Computed values

a-SiO₂ (4.1 OH/nm²), reaction OH* + EtOH → OEt* + H2O (EtOH = ethanol), 1.45 nm² cell, gas at 10 Pa
functional: transition-state theory on r²SCAN+rVV10
remark: this method missed its lab check on sticking probabilities; a higher saddle may lie on the way; one patch of a glass that a learned potential made; the saddle covers only part of the step; the slab has a lower form
Arrhenius activation energy of the reaction from the adsorbed state (250 °C): 1.16 eV
log10 of the prefactor of the reaction from the adsorbed state in s⁻¹ (250 °C): 11.5
log10 of the rate constant of the reaction from the adsorbed state in s⁻¹ (250 °C): 0.3
log10 of the reverse rate constant in s⁻¹ (250 °C): 6.1
log10 of the reaction probability per collision (250 °C): -8.1